DFT results

Q: What does r²SCAN give for PdPtZn₆ [Fmmm, orthorhombic]?
A: The electrons per atom (filled shells, Pd 4d) is 9.6, the band centre from the Fermi level (filled shells, Pd 4d) is -3.45 eV, the electrons per atom (filled shells, Pt 5d) is 9.4, the band centre from the Fermi level (filled shells, Pt 5d) is -3.61 eV, the electrons per atom (filled shells, Zn 3d) is 10 and the band centre from the Fermi level (filled shells, Zn 3d) is -7.77 eV.